Relaxed structures from a DFT study of an adlayer of MoCp on Si-terminated Mo5Si3(110)

They can include metastable forms and reference structures, such as a clean host or a free molecule. Learned potentials proposed many of the starting structures, and made any amorphous part.

A slab (C40H40Mo58Si40), relaxed in rev-vdW-DF2 with the first 35 atoms held:
178
Lattice="14.0363 0 0 -6.6495 11.9353 0 0 0 27.5" pbc="T T F"
Si 1.071 0.597 6
Si 3.213 1.79 6
Si 5.356 2.984 6
Si 7.498 4.177 6
Si 9.64 5.371 6
Si -2.254 6.564 6
Si -0.111 7.758 6
Si 2.031 8.951 6
Si 4.173 10.145 6
Si 6.316 11.339 6
Mo 5.286 0.589 7.01
Mo 10.893 0.604 7.01
Mo 1.141 2.991 7.01
Mo 9.571 2.977 7.01
Mo -0.181 5.364 7.01
Mo 5.425 5.378 7.01
Mo -4.326 7.765 7.01
Mo 4.104 7.751 7.01
Mo -5.648 10.138 7.01
Mo -0.042 10.152 7.01
Si 8.089 0.597 7.129
Si -1.662 2.984 7.129
Si 2.622 5.371 7.129
Si 6.907 7.758 7.129
Si -2.845 10.145 7.129
Mo 2.634 0.311 8.058
Mo -0.491 0.882 8.058
Mo 6.918 2.699 8.058
Mo 3.793 3.269 8.058
Mo -2.833 5.086 8.058
Mo 8.078 5.656 8.058
Mo 1.451 7.473 8.058
Mo -1.674 8.043 8.058
Mo 5.736 9.86 8.058
Mo 2.611 10.43 8.058
Mo 7.031 0.004 9.416
Mo 9.159 1.18 9.361
Si 4.839 1.379 9.415
Si 1.609 2.152 9.371
Mo 11.314 2.401 9.398
Mo -0.593 3.571 9.393
Si 9.103 3.774 9.355
Si 5.882 4.572 9.383
Mo 1.561 4.777 9.393
Mo 3.679 5.961 9.401
Si -0.625 6.163 9.417
Si 10.158 6.954 9.388
Mo 5.845 7.159 9.364
Mo 7.967 8.343 9.415
Si 3.669 8.568 9.358
Si 0.414 9.346 9.388
Si -6.088 10.93 9.414
Si 4.687 11.725 9.378
Mo -3.902 9.559 9.488
Mo -1.792 10.732 9.494
Mo 13.523 0.875 10.733
Mo 3.808 3.283 10.739
Mo 8.131 5.624 10.74
Mo 2.606 10.371 10.742
Mo 2.646 0.276 10.815
Mo 6.898 2.684 10.783
Mo -2.828 5.077 10.752
Mo 1.461 7.468 10.754
Mo -1.68 8.061 10.759
Mo 5.751 9.867 10.786
Mo 10.881 0.561 11.737
Si 8.194 0.665 11.671
Si -1.624 2.955 11.729
Mo 9.63 2.974 11.657
Mo 1.094 3.081 11.652
Si 2.629 5.328 11.733
Mo 4.083 7.697 11.662
Si 6.804 7.697 11.675
Mo 5.47 5.365 11.751
Mo 9.642 7.733 11.777
Mo 0.018 10.195 11.782
Mo 5.334 0.58 11.924
Mo -0.164 5.335 11.868
Si -2.857 10.117 11.92
Mo 8.331 10.088 11.92
Si 0.979 0.806 12.757
Si 3.096 1.955 12.757
Si 7.562 4.087 12.809
Si -2.304 6.627 12.793
Si -0.122 7.828 12.789
Si 4.22 10.051 12.81
Si 5.329 2.992 12.899
Si 6.31 11.38 12.919
Si 9.686 5.29 12.976
Si 2.093 8.87 12.984
H 4.628 0.024 13.576
H 11.178 1.482 13.648
H -4.965 10.471 13.584
C 6.565 0.097 13.705
Mo -2.27 4.192 13.744
H 4.513 5.561 13.676
Mo 7.62 6.471 13.685
C 8.047 8.806 13.71
Mo 2.157 11.264 13.671
Mo 1.925 6.519 13.759
Mo -3.732 11.688 13.871
H 7.637 2.052 14.012
H 5.814 8.79 14.016
C 7.475 1.033 14.343
C 6.789 8.448 14.347
H -3.933 8.276 14.365
H -0.592 9.969 14.368
C 9.035 8.174 14.533
C 0.01 10.859 14.523
Mo -0.722 6.343 14.629
C 11.408 2.045 14.654
H -0.392 2.114 14.694
H 2.638 3.764 14.655
Mo 5.95 4.634 14.715
C 3.905 5.626 14.681
Mo 4.567 11.729 14.719
H -2.096 8.934 14.843
H 9.381 2.896 14.934
C -1.334 2.543 15.021
C 2.778 4.789 14.991
H 4.305 7.772 15.111
C 10.435 2.95 15.166
C 3.664 6.911 15.251
C 8.04 0.473 15.518
C 7.017 7.682 15.528
C -1.71 8.182 15.527
H 1.096 1.48 15.646
C 8.422 7.484 15.626
C 0.926 11.066 15.608
C 1.889 0.745 15.732
H 3.712 2.029 15.689
C 3.276 1.043 15.779
H -3.423 6.756 15.775
H -5.833 10.716 15.819
C -1.522 3.659 15.883
C 1.918 5.521 15.859
H 0.411 8.809 15.883
C -4.904 11.27 15.854
C 11.096 3.912 15.966
C 2.477 6.841 16.017
C -3.614 10.7 16.029
C -2.663 11.752 15.965
H 5.788 1.83 16.103
C -2.44 7.08 16.074
C -0.414 8.162 16.128
H 6.578 9.839 16.061
H -1.589 11.642 16.077
H 8.631 1.008 16.249
H 8.18 3.038 16.168
H -3.411 9.656 16.231
H 6.273 7.43 16.276
C 5.788 10.516 16.343
C 5.963 2.864 16.372
C 7.231 3.508 16.364
H 1.102 5.083 16.422
H 3.982 9.177 16.39
H 1.134 10.377 16.419
H -0.738 4.109 16.482
H 10.593 4.685 16.539
H 8.941 7.025 16.46
C 4.42 10.159 16.521
H 2.087 7.651 16.625
H 13.5 0.523 16.666
C 5.931 11.886 16.682
C 5.008 3.809 16.805
C 7.062 4.845 16.809
H 3.942 3.649 16.919
H 7.86 5.549 16.995
C -1.611 6.422 17.008
C -0.366 7.084 17.038
C 3.733 11.301 17
C 11.302 0.438 17.065
C 5.678 5.044 17.052
H 2.701 11.333 17.32
H 11.075 1.457 17.37
H 5.201 5.953 17.411
H -1.879 5.569 17.621
H 0.47 6.812 17.675

A slab (C40H40Mo58Si40), relaxed in rev-vdW-DF2 with the first 35 atoms held:
178
Lattice="14.0363 0 0 -6.6495 11.9353 0 0 0 27.5" pbc="T T F"
Si 1.071 0.597 6
Si 3.213 1.79 6
Si 5.356 2.984 6
Si 7.498 4.177 6
Si 9.64 5.371 6
Si -2.254 6.564 6
Si -0.111 7.758 6
Si 2.031 8.951 6
Si 4.173 10.145 6
Si 6.316 11.339 6
Mo 5.286 0.589 7.01
Mo 10.893 0.604 7.01
Mo 1.141 2.991 7.01
Mo 9.571 2.977 7.01
Mo -0.181 5.364 7.01
Mo 5.425 5.378 7.01
Mo -4.326 7.765 7.01
Mo 4.104 7.751 7.01
Mo -5.648 10.138 7.01
Mo -0.042 10.152 7.01
Si 8.089 0.597 7.129
Si -1.662 2.984 7.129
Si 2.622 5.371 7.129
Si 6.907 7.758 7.129
Si -2.845 10.145 7.129
Mo 2.634 0.311 8.058
Mo -0.491 0.882 8.058
Mo 6.918 2.699 8.058
Mo 3.793 3.269 8.058
Mo -2.833 5.086 8.058
Mo 8.078 5.656 8.058
Mo 1.451 7.473 8.058
Mo -1.674 8.043 8.058
Mo 5.736 9.86 8.058
Mo 2.611 10.43 8.058
Mo 7.032 0.004 9.414
Mo 9.159 1.18 9.364
Si 4.843 1.38 9.413
Si 1.611 2.153 9.371
Mo 11.313 2.4 9.4
Mo -0.595 3.569 9.393
Si 9.102 3.774 9.358
Si 5.885 4.572 9.378
Mo 1.559 4.775 9.392
Mo 3.679 5.96 9.399
Si -0.629 6.161 9.417
Si 10.157 6.953 9.388
Mo 5.846 7.158 9.361
Mo 7.969 8.344 9.418
Si 3.669 8.566 9.355
Si 0.411 9.345 9.388
Si -6.085 10.933 9.415
Si 4.688 11.727 9.383
Mo -3.899 9.559 9.493
Mo -1.791 10.734 9.489
Mo 13.526 0.876 10.736
Mo 3.812 3.283 10.736
Mo 8.131 5.628 10.743
Mo 2.608 10.368 10.74
Mo 2.658 0.283 10.815
Mo 6.903 2.688 10.786
Mo 11.202 5.073 10.753
Mo 1.456 7.462 10.752
Mo -1.685 8.058 10.76
Mo 5.756 9.867 10.782
Si 8.194 0.651 11.675
Si -1.629 2.954 11.732
Mo 9.628 2.966 11.663
Mo 1.089 3.077 11.653
Si 2.628 5.323 11.727
Mo 5.472 5.363 11.738
Mo 4.077 7.699 11.656
Si 6.795 7.704 11.671
Mo 10.878 0.561 11.751
Mo 9.642 7.734 11.783
Mo 0.019 10.192 11.778
Mo 5.359 0.612 11.921
Mo -0.167 5.331 11.866
Si -2.815 10.141 11.922
Mo 8.37 10.093 11.922
Si 0.992 0.781 12.755
Si 3.082 1.978 12.759
Si 7.555 4.086 12.811
Si -2.306 6.608 12.789
Si -0.136 7.831 12.791
Si 4.214 10.044 12.807
Si 5.323 3.009 12.919
Si 6.322 11.362 12.896
Si 9.678 5.273 12.986
Si 2.075 8.869 12.976
H 4.637 0.194 13.587
H 4.524 5.579 13.646
H -4.821 10.398 13.574
C 6.596 0.182 13.711
H 11.229 1.474 13.675
Mo 1.916 6.521 13.742
Mo 7.61 6.48 13.67
C 8.136 8.791 13.703
Mo 2.155 11.247 13.686
Mo -2.27 4.179 13.76
Mo -3.695 11.711 13.875
H 7.788 2.07 14.016
H 5.912 8.908 14.018
C 7.563 1.061 14.348
C 6.865 8.51 14.347
H -3.875 8.143 14.359
H -0.693 10.093 14.368
C 9.089 8.094 14.516
C -0.039 10.945 14.534
Mo -0.725 6.334 14.627
C 11.491 2.025 14.682
H -0.295 2.132 14.655
H 2.682 3.83 14.694
Mo 5.946 4.672 14.717
C 3.926 5.689 14.652
Mo 4.599 11.7 14.713
H -2.201 8.865 14.832
H 4.279 7.859 14.926
C -1.243 2.548 14.991
C 2.82 4.855 15.022
H 9.453 2.807 15.108
C 3.675 6.994 15.161
C 10.522 2.903 15.252
C 8.092 0.465 15.53
C 7.05 7.734 15.521
C -1.766 8.143 15.519
C 8.436 7.423 15.603
C 0.869 11.102 15.629
H 0.6 0.356 15.685
C 2.675 1.176 15.738
H 2.498 2.241 15.655
C 1.663 0.179 15.775
H 4.906 0.992 15.85
H 0.348 8.851 15.768
C 3.932 0.521 15.869
C -1.417 3.664 15.858
C 1.973 5.608 15.883
H -3.415 6.67 15.878
C 11.202 3.879 16.017
C 2.51 6.945 15.963
C -4.351 10.848 15.961
C -2.95 11.064 16.037
H 6.456 1.957 16.058
C -2.431 7.033 16.124
C -0.446 8.186 16.068
H 4.815 8.959 16.141
H -4.849 9.889 16.067
H 7.08 10.393 16.101
H -2.191 10.321 16.246
H 8.697 0.964 16.278
C 6.314 2.987 16.342
H 6.288 7.509 16.256
C 4.898 10.013 16.348
H 8.418 3.778 16.374
H -0.616 4.13 16.421
H 8.917 6.885 16.412
C 6.102 10.771 16.369
C 7.356 3.943 16.51
H 1.177 5.183 16.483
H 2.121 7.782 16.534
H 0.981 10.422 16.465
H 10.716 4.635 16.624
H 4.109 3.145 16.677
C 5.088 3.608 16.685
C 12.427 0.135 16.812
C 3.834 10.841 16.793
H 13.112 0.968 16.936
C 6.771 5.142 16.987
C -1.542 6.428 17.038
C -0.324 7.14 17.007
H 2.819 10.514 16.969
C 11.022 0.193 17.051
C 5.372 4.95 17.06
H 7.306 6.028 17.301
H 10.486 1.065 17.417
H 4.639 5.693 17.368
H 0.542 6.921 17.622
H -1.751 5.576 17.676

A slab (C45H45Mo59Si40), relaxed in rev-vdW-DF2 with the first 35 atoms held:
189
Lattice="14.0363 0 0 -6.6495 11.9353 0 0 0 27.5" pbc="T T F"
Si 1.071 0.597 6
Si 3.213 1.79 6
Si 5.356 2.984 6
Si 7.498 4.177 6
Si 9.64 5.371 6
Si -2.254 6.564 6
Si -0.111 7.758 6
Si 2.031 8.951 6
Si 4.173 10.145 6
Si 6.316 11.339 6
Mo 5.286 0.589 7.01
Mo 10.893 0.604 7.01
Mo 1.141 2.991 7.01
Mo 9.571 2.977 7.01
Mo -0.181 5.364 7.01
Mo 5.425 5.378 7.01
Mo -4.326 7.765 7.01
Mo 4.104 7.751 7.01
Mo -5.648 10.138 7.01
Mo -0.042 10.152 7.01
Si 8.089 0.597 7.129
Si -1.662 2.984 7.129
Si 2.622 5.371 7.129
Si 6.907 7.758 7.129
Si -2.845 10.145 7.129
Mo 2.634 0.311 8.058
Mo -0.491 0.882 8.058
Mo 6.918 2.699 8.058
Mo 3.793 3.269 8.058
Mo -2.833 5.086 8.058
Mo 8.078 5.656 8.058
Mo 1.451 7.473 8.058
Mo -1.674 8.043 8.058
Mo 5.736 9.86 8.058
Mo 2.611 10.43 8.058
Mo 9.148 1.17 9.44
Si 4.83 1.399 9.404
Si 1.599 2.175 9.399
Mo 11.333 2.372 9.418
Mo -0.595 3.552 9.398
Si 9.117 3.767 9.375
Si 5.888 4.553 9.373
Mo 1.569 4.78 9.417
Mo 3.691 5.957 9.385
Si -0.645 6.157 9.353
Si 10.155 6.963 9.37
Mo 5.849 7.176 9.412
Mo 7.957 8.36 9.414
Si 3.658 8.563 9.386
Si 0.4 9.348 9.366
Mo -3.922 9.561 9.389
Mo -1.798 10.744 9.416
Si -6.086 10.981 9.408
Si 4.72 11.723 9.376
Mo 7.026 0.012 9.47
Mo 11.191 5.06 10.725
Mo 8.093 5.666 10.737
Mo 1.44 7.473 10.726
Mo -1.681 8.002 10.714
Mo 2.667 0.349 10.845
Mo -0.467 0.879 10.823
Mo 6.922 2.666 10.781
Mo 3.807 3.283 10.775
Mo 5.754 9.882 10.792
Mo 2.615 10.457 10.778
Mo -0.095 5.334 11.646
Mo 10.906 0.625 11.702
Mo 9.567 2.934 11.723
Si 2.718 5.387 11.745
Mo 5.483 5.452 11.667
Mo 9.679 7.731 11.745
Mo 4.065 7.778 11.738
Si -2.944 10.132 11.685
Mo 1.161 2.935 11.772
Si -1.637 3.036 11.78
Si 6.9 7.845 11.784
Mo -5.637 10.145 11.809
Mo -0.083 10.093 11.77
Mo 5.328 0.579 11.864
Si 8.144 0.583 11.89
Si 5.353 3.154 12.818
Si -2.184 6.363 12.764
Si 1.991 9.027 12.787
Si 3.24 1.871 12.95
Si 7.534 4.229 12.883
Si 9.675 5.292 12.857
Si -0.141 7.656 12.865
Si 4.188 10.165 12.874
Si 6.342 11.363 12.902
Si 1.176 0.504 12.983
C -1.169 11.133 13.517
H 5.923 0.964 13.595
Mo -2.215 8.811 13.599
H 0.952 3.987 13.673
Mo 1.927 6.661 13.735
H 4.979 7.547 13.681
Mo -0.918 1.797 13.811
Mo 7.319 2.013 13.83
Mo 7.55 6.573 13.805
C 0.025 10.432 14.008
H 10.123 2.552 14.066
Mo 8.805 8.887 14.092
H 0.927 11.023 14.2
H 3.616 4.374 14.346
C -2.255 10.86 14.448
H -3.176 11.431 14.404
C 11.044 2.459 14.635
H -2.149 4.52 14.572
C 1.389 4.548 14.589
Mo -3.758 7.059 14.614
C 5.55 7.379 14.704
Mo 3.604 8.573 14.701
Mo 1.589 2.308 14.799
C 2.776 4.915 14.775
C 11.965 3.491 14.919
H 5.162 5.201 14.953
H 6.691 9.257 15.009
C -0.527 9.477 15.012
C 6.671 8.171 15.13
H 10.989 0.327 15.216
C 5.784 6.053 15.184
C 11.469 1.285 15.306
C 0.587 5.517 15.269
H -0.495 5.595 15.265
H 2.679 11.298 15.353
H 0.046 8.707 15.51
C -1.79 9.959 15.463
H -4.433 10.786 15.451
H 7.057 11.072 15.606
C 2.812 5.993 15.725
H 5.194 1.247 15.831
C -1.104 2.973 15.823
C 6.636 2.962 15.847
H 8.716 3.841 15.831
C 7.354 0.786 15.938
C 6.208 1.609 15.853
C 8.489 1.624 15.939
C 8.06 2.974 15.853
H 5.986 3.82 15.86
C 3.061 10.445 15.898
H 5.287 10.75 15.903
C 6.928 6.067 16.031
C 1.448 6.356 16.001
C 7.467 7.383 16.032
H 3.573 0.409 16.102
H 9.508 1.309 16.078
C 12.615 1.603 16.078
H 4.243 3.06 16.132
C -5.023 10.171 16.136
H 0.682 11.648 16.069
C 4.431 10.163 16.195
H -0.397 3.594 16.346
H 3.69 6.28 16.29
C 2.943 1.242 16.381
H -2.319 9.641 16.353
C 7.637 10.552 16.367
C 3.32 2.614 16.468
C 2.274 9.443 16.535
H 7.293 5.246 16.633
H 1.195 9.435 16.594
H 13.136 0.926 16.747
H 1.106 7.136 16.672
H 8.221 7.764 16.716
C -3.329 6.894 16.829
C 1.663 1.119 16.989
H -1.221 7.684 17.002
H -3.893 7.818 17.006
C 4.47 8.973 16.962
C 2.27 3.307 17.11
C -1.913 6.856 17.139
H 1.125 0.204 17.171
C 3.144 8.554 17.199
H 2.241 4.37 17.322
H 9.126 5.349 17.296
C 10.176 5.617 17.26
H 5.367 8.483 17.33
C 1.263 2.382 17.445
C -4.517 9.802 17.448
C -1.618 5.618 17.694
H -3.489 9.59 17.727
C 7.3 10.299 17.686
C 11.219 4.85 17.761
H 2.855 7.694 17.796
H 0.345 2.601 17.983
H -0.633 5.286 18.024
H 11.133 3.835 18.149
H 6.335 10.474 18.158
C 8.477 9.836 18.356
H 8.548 9.583 19.413

A slab (C45H45Mo59Si40), relaxed in rev-vdW-DF2 with the first 35 atoms held:
189
Lattice="14.0363 0 0 -6.6495 11.9353 0 0 0 27.5" pbc="T T F"
Si 1.071 0.597 6
Si 3.213 1.79 6
Si 5.356 2.984 6
Si 7.498 4.177 6
Si 9.64 5.371 6
Si -2.254 6.564 6
Si -0.111 7.758 6
Si 2.031 8.951 6
Si 4.173 10.145 6
Si 6.316 11.339 6
Mo 5.286 0.589 7.01
Mo 10.893 0.604 7.01
Mo 1.141 2.991 7.01
Mo 9.571 2.977 7.01
Mo -0.181 5.364 7.01
Mo 5.425 5.378 7.01
Mo -4.326 7.765 7.01
Mo 4.104 7.751 7.01
Mo -5.648 10.138 7.01
Mo -0.042 10.152 7.01
Si 8.089 0.597 7.129
Si -1.662 2.984 7.129
Si 2.622 5.371 7.129
Si 6.907 7.758 7.129
Si -2.845 10.145 7.129
Mo 2.634 0.311 8.058
Mo -0.491 0.882 8.058
Mo 6.918 2.699 8.058
Mo 3.793 3.269 8.058
Mo -2.833 5.086 8.058
Mo 8.078 5.656 8.058
Mo 1.451 7.473 8.058
Mo -1.674 8.043 8.058
Mo 5.736 9.86 8.058
Mo 2.611 10.43 8.058
Mo 7.02 0.01 9.442
Mo 9.137 1.185 9.412
Si 4.812 1.384 9.388
Si 1.587 2.168 9.386
Mo 11.313 2.385 9.402
Mo -0.6 3.571 9.372
Si 9.106 3.782 9.378
Si 5.873 4.557 9.376
Mo 1.571 4.797 9.402
Mo 3.686 5.971 9.398
Si -0.628 6.185 9.359
Si -3.882 6.997 9.399
Mo 5.865 7.169 9.408
Mo 7.975 8.365 9.407
Si 3.676 8.568 9.386
Si 0.413 9.351 9.412
Mo -3.904 9.581 9.425
Mo -1.79 10.735 9.443
Si -6.107 10.964 9.371
Si 4.69 11.728 9.385
Mo 3.764 3.284 10.734
Mo -2.836 5.116 10.705
Mo 2.619 0.314 10.834
Mo 13.531 0.873 10.783
Mo 6.911 2.699 10.771
Mo 8.125 5.671 10.753
Mo 1.475 7.471 10.752
Mo -1.669 8.033 10.764
Mo 5.745 9.859 10.783
Mo 2.608 10.428 10.776
Mo 9.622 2.911 11.697
Mo 1.073 2.998 11.702
Si -1.668 3.111 11.681
Mo -0.112 5.343 11.655
Mo 5.475 5.484 11.671
Si 6.963 7.853 11.732
Mo -5.623 10.187 11.704
Si 8.115 0.548 11.775
Mo 10.99 0.586 11.789
Mo 5.259 0.706 11.786
Si 2.696 5.344 11.784
Mo 4.089 7.766 11.762
Si -2.898 10.165 11.824
Mo -4.297 7.808 11.875
Mo -0.146 10.152 11.851
Si 5.201 3.253 12.827
Si 9.752 5.181 12.845
Si 2.01 9.042 12.821
Si 3.152 1.878 12.866
Si 7.521 4.177 12.878
Si -2.142 6.334 12.861
Si -0.062 7.635 12.876
Si 4.202 10.148 12.867
Si 0.982 0.697 12.999
Si 6.403 11.164 13.006
Mo 12.666 1.646 13.607
Mo 7.69 6.506 13.646
Mo 7.238 1.87 13.697
H 5.117 7.535 13.717
H -0.129 11.09 13.714
Mo 2.042 6.648 13.777
Mo -2.102 8.74 13.762
H 0.973 3.86 14.131
H 10.014 1.349 14.331
C -0.743 10.377 14.319
H -2.71 11.465 14.28
Mo 4.924 1.589 14.547
H -1.04 4.317 14.509
Mo 10.176 6.881 14.593
H 1.729 11.241 14.623
H 10.693 3.197 14.71
H 3.534 4.211 14.719
C 1.358 4.684 14.723
C 5.75 7.37 14.716
Mo 3.768 8.575 14.721
H 7.104 9.145 14.706
H -4.889 10.012 14.838
C -2.061 10.74 14.793
C 9.089 1.399 14.895
C 8.194 0.307 14.999
C 2.729 4.876 15.03
H 5.302 5.186 15.04
C 6.946 8.112 14.997
C -1.187 3.398 15.056
H 0.69 8.836 15.075
C -0.29 9.29 15.13
C 11.582 2.793 15.18
C 5.97 6.029 15.18
C 0.608 5.724 15.341
H -0.462 5.889 15.291
Mo -0.067 0.31 15.392
H 2.802 0.537 15.396
C 8.486 2.545 15.491
H 3.564 11.455 15.477
H 8.9 3.546 15.567
C 7.057 0.747 15.748
C 7.847 7.261 15.737
C -5.159 10.654 15.677
C -2.399 9.831 15.846
C -0.272 2.68 15.93
C 2.833 6.031 15.867
C 7.205 5.976 15.865
H 5.839 10.318 15.919
C 2.056 0.003 15.972
C 7.235 2.137 16.044
C -1.308 8.951 16.046
C 3.656 10.517 15.991
C 11.712 1.663 16.054
H 3.104 2.436 16.148
C 1.507 6.536 16.06
H 6.29 0.109 16.18
H 0.702 3.057 16.228
H 8.719 7.588 16.332
C 4.894 9.902 16.257
H 10.89 1.068 16.436
H 7.608 5.123 16.397
H 3.728 6.33 16.396
H -1.999 6.354 16.378
H -3.303 9.834 16.436
H 10.549 4.196 16.621
C 2.628 9.718 16.572
H 1.57 9.956 16.603
C 12.993 1.739 16.714
C 4.05 2.373 16.7
H 6.581 2.758 16.654
H 1.206 7.391 16.651
C 7.969 10.339 16.736
C -3.02 6.379 16.765
H -1.245 8.176 16.804
H 7.426 9.416 16.879
C 10.306 5.16 17.049
C 4.648 8.711 16.991
H 4.426 4.562 17.094
C 1.463 0.474 17.171
C 3.255 8.629 17.222
H 4.169 0.197 17.334
H 5.392 7.998 17.345
C 4.582 3.53 17.381
C 4.463 1.231 17.488
H 1.663 1.433 17.641
C -6.1 11.426 17.629
C -3.494 7.352 17.731
H 13.123 1.55 17.777
H 2.768 7.857 17.808
H -3.14 8.37 17.866
C 9.411 5.399 18.095
C 5.261 1.683 18.538
C 5.318 3.105 18.482
H 8.729 4.669 18.531
C 9.558 6.749 18.512
H 7.297 11.498 18.506
H 5.858 3.75 19.175
H 5.751 1.052 19.279
H 8.989 7.237 19.303

A slab (C50H50Mo60Si40), relaxed in rev-vdW-DF2 with the first 35 atoms held:
200
Lattice="14.0363 0 0 -6.6495 11.9353 0 0 0 27.5" pbc="T T F"
Si 1.071 0.597 6
Si 3.213 1.79 6
Si 5.356 2.984 6
Si 7.498 4.177 6
Si 9.64 5.371 6
Si -2.254 6.564 6
Si -0.111 7.758 6
Si 2.031 8.951 6
Si 4.173 10.145 6
Si 6.316 11.339 6
Mo 5.286 0.589 7.01
Mo 10.893 0.604 7.01
Mo 1.141 2.991 7.01
Mo 9.571 2.977 7.01
Mo -0.181 5.364 7.01
Mo 5.425 5.378 7.01
Mo -4.326 7.765 7.01
Mo 4.104 7.751 7.01
Mo -5.648 10.138 7.01
Mo -0.042 10.152 7.01
Si 8.089 0.597 7.129
Si -1.662 2.984 7.129
Si 2.622 5.371 7.129
Si 6.907 7.758 7.129
Si -2.845 10.145 7.129
Mo 2.634 0.311 8.058
Mo -0.491 0.882 8.058
Mo 6.918 2.699 8.058
Mo 3.793 3.269 8.058
Mo -2.833 5.086 8.058
Mo 8.078 5.656 8.058
Mo 1.451 7.473 8.058
Mo -1.674 8.043 8.058
Mo 5.736 9.86 8.058
Mo 2.611 10.43 8.058
Mo 7.031 0.009 9.408
Mo 9.146 1.177 9.42
Si 4.831 1.396 9.366
Si 1.597 2.193 9.408
Mo 11.312 2.394 9.4
Mo -0.607 3.571 9.408
Si 9.116 3.779 9.37
Si 5.879 4.571 9.409
Mo 1.562 4.791 9.422
Mo 3.675 5.955 9.433
Si -0.641 6.169 9.361
Si -3.879 6.961 9.395
Mo 5.843 7.169 9.413
Mo 7.955 8.34 9.415
Si 3.652 8.56 9.372
Si 0.42 9.347 9.4
Mo -3.913 9.56 9.4
Mo -1.786 10.729 9.408
Si 7.93 10.943 9.367
Si 4.697 11.73 9.405
Mo -0.479 0.871 10.75
Mo -1.653 8.049 10.733
Mo 2.638 0.292 10.764
Mo 6.932 2.667 10.761
Mo 3.813 3.265 10.758
Mo 11.201 5.072 10.757
Mo 8.086 5.634 10.757
Mo 1.458 7.447 10.772
Mo 5.746 9.837 10.779
Mo 2.626 10.415 10.76
Mo 5.291 0.552 11.679
Mo 9.58 2.948 11.702
Si 12.313 2.989 11.733
Mo -0.196 5.355 11.678
Mo 4.103 7.716 11.698
Mo 9.635 7.81 11.749
Si -2.907 10.139 11.741
Mo 8.383 10.116 11.693
Si 8.04 0.581 11.773
Mo 10.845 0.64 11.778
Mo 1.059 3.038 11.782
Si 2.565 5.371 11.816
Mo 5.374 5.402 11.79
Si 6.846 7.747 11.774
Mo -0.086 10.172 11.765
Si -2.33 6.622 12.733
Si 3.151 1.775 12.758
Si 7.472 4.143 12.802
Si 1.998 8.926 12.795
Si 6.262 11.344 12.801
Si 1.157 0.518 12.879
Si 5.511 2.812 12.89
Si 9.765 5.28 12.867
Si -0.003 7.662 12.889
Si 4.283 10.045 12.87
Mo 3.525 4.042 13.78
Mo -2.006 8.945 13.831
H -2.4 11.876 13.805
Mo -0.823 1.824 13.854
H -1.479 4.742 13.863
Mo 7.791 6.518 13.856
Mo 2.368 11.347 13.905
H 9.165 2.36 14.088
H 8.12 9.528 14.087
H 4.147 6.962 14.317
H 1.05 4.012 14.479
C -1.169 4.03 14.644
H 0.004 10.892 14.613
C -2.215 11.176 14.663
Mo -1.253 6.782 14.829
C 7.954 8.683 14.764
C 9.057 1.569 14.853
Mo 4.328 1.79 14.857
C 0.156 3.577 14.901
Mo 8.602 4.425 14.874
C 3.927 6.058 14.889
H 5.726 8.608 14.918
Mo 3.065 9.257 14.868
Mo 7.315 11.69 14.884
H 6.84 1.328 14.99
H 5.943 5.074 15.045
C -0.959 10.565 14.975
H 11.187 0.888 15.138
H 1.695 6.139 15.126
H -4.003 7.88 15.052
C 6.695 8.182 15.186
H -4.297 10.61 15.179
C 10.132 0.772 15.346
C 7.839 0.972 15.266
H 10.893 3.3 15.327
C 4.879 5.076 15.257
C 2.638 5.62 15.314
C 8.973 7.829 15.267
C -3.235 10.405 15.278
C 11.974 3.2 15.354
C 0.079 2.519 15.866
C 4.188 4.019 15.928
C -1.201 9.507 15.912
C 2.803 4.391 16.001
C 6.941 7.066 16.022
C 12.734 2.305 16.15
C 8.35 6.818 16.06
C -2.617 9.429 16.096
C 2.927 11.664 16.142
C 1.511 11.803 16.102
H 0.918 2.023 16.352
H 7.044 2.956 16.435
H 1.674 7.799 16.424
H 5.848 10.159 16.42
H 4.713 3.235 16.516
H 2.041 3.824 16.513
H -2.629 5.282 16.531
H -0.452 8.947 16.473
H 2.661 0.408 16.582
H 6.207 6.501 16.58
H 0.815 11.18 16.647
H 0.084 5.129 16.697
H 8.872 6.12 16.726
H 4.367 7.556 16.693
H 5.347 0.076 16.782
H -3.115 8.757 16.78
H -5.519 9.921 16.811
H 3.49 10.967 16.771
H 12.354 1.605 16.882
H 9.694 2.762 16.935
C 6.476 10.883 16.946
C 3.357 1.101 17.048
C 7.641 3.7 16.964
C -1.972 6.045 16.951
C 2.328 8.499 16.957
C 4.79 0.945 17.122
C -0.539 5.916 17.113
C 9.052 3.584 17.245
C 3.747 8.316 17.162
C 7.887 10.714 17.209
C 7.101 4.594 17.935
H 6.05 4.869 18.024
C -2.413 6.951 17.97
C 1.867 9.325 18.032
C 5.969 11.725 17.989
H 11.577 0.085 18.114
C 2.99 2.023 18.064
C 5.253 1.788 18.176
C -0.154 6.755 18.175
H -3.452 7.226 18.155
H 0.834 9.628 18.203
H 1.974 2.343 18.297
C 9.339 4.434 18.34
C 4.115 9.052 18.302
C -5.832 11.479 18.347
H 6.289 1.892 18.491
H 0.86 6.876 18.548
C 4.145 2.435 18.749
C -1.309 7.389 18.698
H 5.121 9.129 18.709
C 13.672 0.163 18.822
H 10.32 4.574 18.789
C 8.136 5.041 18.763
C 2.953 9.667 18.835
H -4.846 11.561 18.798
H -1.325 8.104 19.52
H 4.18 3.157 19.563
H 8.037 5.76 19.576
H -0.433 0.831 19.679
H 2.924 10.319 19.707
